First-principles data

r²SCAN+D4 predicts that neutral F_i in InGa5PAs5 (Pm) (24-atom supercell, referenced to the pure elements) has a formation enthalpy of -1.85 eV.